Within r²SCAN, ordered Cd$_{0.5}$Zn$_{0.5}$S (P$\bar{4}$m2) (at the lattice parameters of CdZnSe$_2$) is found to have an incompressibility of 35 GPa.

Within GGA-PBE, ZrRuPtSi$_2$ (I$\bar{4}$m2) (remark: without LO-TO splitting) is found to have a highest phonon wavenumber at q = 0 (without LO–TO splitting) of 533 cm-1.

Within PBE+D3(BJ), SnSSe (P2/m) (ε_[001] = +3%, uniaxial) is found to have a total energy per atom referenced to zero strain of 6.408 meV atom⁻¹ and a uniaxial stress σ (positive in tension) of 2.811 GPa.

ordered Ge$_{0.25}$Sn$_{0.75}$O$_2$ (P312) was studied in SCAN, where its directionally averaged hole effective mass (harmonic mean) equals 4.288 m₀.

Within GW (G₀W₀@PBE), wurtzite beryllium selenide is found to have a calculated E$_{gap}$ of 4.39 eV. Measurements on BeSe (adamantine, F-43m) find a band gap of 4.3 eV (300 K).

Within GGA-PBE, MnPtTe$_2$ (P$\bar{3}$m1) is found to have an electronic DOS in a window of about ±0.4 eV centered on the Fermi energy of 0.635 states/eV per atom and a highest spin magnetic moment among all atomic sites of 3.683 Bohr magnetons.

Within GGA-PBE, Bi$_2$FeAlO$_6$ (R$\bar{3}$) (+1% biaxial strain parallel to (0001)) (remark: doubtful) is found to have a directionally averaged hole effective mass (harmonic mean) of 2.615 m₀.

Within HSE06@PBE, BaSrBi$_4$O$_{12}$ (P2/m) is found to have a calculated E$_{gap}$ of 2.51 eV.

Within PW91, WMoO6 (P4mm) (remark: without LO-TO splitting) is found to have a highest phonon wavenumber at q = 0 (without LO–TO splitting) of 995 cm-1.

Within GFN1-xTB (tight binding), InGaAlP$_3$ (P3m1) (ε_[1$\bar{1}$00] = -2.25%, uniaxial) is found to have a min. optical phonon freq. at Γ (imag. as negative) of 49.00 cm-1.

Within HSE, a two-dimensional crystal of PTeSbSe$_2$ (remark: doubtful: the step to a band edge, which was taken from another method's bands, may not hold here) is found to have a CBM depth below vacuum of 4.63 eV.

hcp elemental iron (+0.5% biaxial strain parallel to (0001)) was studied in MEAM (force field) (remark: without LO-TO splitting), where its highest phonon wavenumber at q = 0 (without LO–TO splitting) equals 258 cm-1.

PbGeO$_2$ (P4/nmm) was studied in r²SCAN, where its calculated direct gap E$_g$,dir equals 1.926 eV.

Ga$_3$SbAs$_2$ (I$\bar{4}$m2) was studied in GGA-PBEsol (remark: without LO-TO splitting), where its highest phonon wavenumber at q = 0 (without LO–TO splitting) equals 248 cm-1.

Hf$_3$Ti$_2$WN$_6$ (Pm) was studied in GGA-PBEsol, where its average distance from the W site to its 6 nearest neighbors equals 2.192 Å.

Li$_2$GaAlO$_4$ (C2/m) (-1% biaxial strain parallel to (001)) was studied in GGA-PBE, where its length of lattice vector a equals 9.698 Å, its length of lattice vector b equals 2.856 Å, its unit cell dimension c equals 5.038 Å, its density ρ equals 4.207 g/cc, its mean nearest-neighbor separation equals 1.988 Å and its min. Al–1NN distance equals 1.939 Å.

Within PET-MAD-S 1.6 (machine-learned potential), ordered ZnS$_{0.6}$Se$_{0.4}$ (R3m) (ε_[1$\bar{1}$00] = -1%, uniaxial) is found to have a volume per atom of 20.7 A^3/atom.

Within SevenNet-0 (machine-learned potential), Mn$_3$Rh$_2$Al$_3$ (P$\bar{6}$m2) is found to have an elastic stiffness constant C$_{44}$ of 30.05 GPa.

Within GGA-PBE, InGaO3 (R32) (+1.2% biaxial strain in the (0001) plane) (remark: doubtful) is found to have a directionally averaged hole effective mass (harmonic mean) of 2.506 m₀.

Within PBE+D2, ZrCl4 (P2/c) (remark: doubtful) is found to have a directionally averaged hole effective mass (harmonic mean) of 1.984 m₀.

Within rSCAN, B2 cobalt monosilicide is found to have an electronic DOS in a window of about ±0.2 eV centered on the Fermi energy of 0.273 states/eV per atom, a mean carrier speed at the Fermi energy of 4.622 10⁵ m/s, a spin polarisation in the vicinity of the Fermi level of -27.32 % and a highest spin magnetic moment among all atomic sites of 0.978 Bohr magnetons.

Within GGA-PBEsol, gamma-phosphorus(V) nitride (-2.4% biaxial strain parallel to (001)) is found to have a min. optical phonon freq. at Γ (imag. as negative) of 266.1 cm-1, an average electronic part of the relative permittivity of 5.284 and a direction-averaged n(0) of 2.299.

Within EAM (force field), FeCo$_2$Pt (Cm) (ε_[001] = -1.5%, uniaxial) is found to have a volume per atom of 11.7 A^3/atom.

elemental bismuth-V (P = 0.5 GPa) was studied in PW91, where its electronic DOS g(E$_F$) equals 0.683 states/eV per atom and its mean carrier speed at the Fermi energy equals 13.21 10⁵ m/s.